First-principles data

Q: What does r2SCAN, at 300 K with vibrations give for perovskite yttrium scandate?
A: The volume at 300 K with vibrations by r2SCAN is 12.38 Å³ per atom.

Q: What does r²SCAN give for a (2 0 1) slab of monoclinic LiMn3O6 (space group Cm)?
A: The surface energy is 0.5 J/m2.